In3GaN2As2 (Cm), -1% biaxial strain in the (010) plane by GAM (remark: without LO-TO splitting) -> top optical phonon 480 cm⁻¹
CaCoF6 (R-3m) by PET-OMat-S (machine-learned potential) -> lowest optical phonon at the zone centre (negative if imaginary) -77.04 cm⁻¹
SnTe3 (P4/mmm) by DFT (PBEsol) -> energy of formation -0.11 eV per atom
Co2WSi2 (Fmmm) by PBEsol+DMFT -> largest lasting moment of a d shell in the paramagnet 0.152 μB, largest instantaneous moment of a d shell 1.327 μB, mass enhancement of the quasiparticles 1.220
CdY3C (Pm-3m) by DFT-LDA (remark: doubtful: the average over energy may be far from the value at the Fermi level itself, and can even change the other way) -> density of states within about 0.2 eV of the Fermi level 1.406 states/eV per atom
HfZr2 (P6/mmm) by SevenNet-l3i5 (machine-learned potential) (remark: without LO-TO splitting) -> top optical phonon 159 cm⁻¹
Ca2SnO4 (Pbam), at 3 GPa by HSE06 hybrid DFT -> calculated band gap 4.65 eV [experiment: Ca2SnO4 (Pbam) at ambient pressure: band gap = 5.05 eV]
Hf4CO3 (Pm-3m) by DFT (PBEsol) -> Poisson's ratio (Hill average) 0.343, longitudinal speed of sound in a polycrystal 4.940 km/s, transverse speed of sound in a polycrystal 2.414 km/s, elastic Debye temperature 355.8 K
InGaPSb (R3m), +3.6% uniaxial strain along [0001], other dimensions held by PET-OMat-S (machine-learned potential) -> energy relative to the unstrained cell 10.58 meV/atom, uniaxial stress, positive in tension 3.218 GPa
Zr3STe5 (P3m1) by BEEF-vdW -> density of states within about 0.2 eV of the Fermi level 0.268 states/eV per atom
Al2PAsO8 (Cmmm), +1.2% shear strain between [001] and [100] by PET-MAD-S 1.6 (machine-learned potential) -> energy relative to the unstrained cell 0.912 meV/atom, shear stress 2.916 GPa
ScBiO3 (C2/m) by DD-r2SCANH -> calculated smallest direct gap 4.597 eV